transition-state theory on rev-vdW-DF2//r²SCAN+rVV10 (no better than guessing on published processes) gives the initial uptake of bis(ethylcyclopentadienyl)ruthenium after the inhibitor trimethoxy(propyl)silane (100 Pa; a layer with a one-molecule gap in each cell wherever it stays) on amorphous WO3 with 4.1 OH per nm² (a model of tungsten's native oxide) versus methylated amorphous SiO2 (a model of SiOCH), with 2.8 Si-CH3 and 1.4 OH per nm² (precursor at 10 Pa) (remark: this method missed its lab check on sticking probabilities; first steps on ideal surfaces, not a film's selectivity; one patch of a glass that a learned potential made; the limits are for a further step that takes 1 s or no time; the slab may have a lower form; this approach missed its lab check on selectivity; uptake on SiOCH may be too high; uptake on oxidised W is rough) a lower bound on log10 of the oxidized W:SiOCH uptake-rate ratio at 150 °C of 7.7 and an upper limit of the common logarithm of the ratio of the uptake rate on oxidized tungsten to that on SiOCH at 150 °C of 10.6.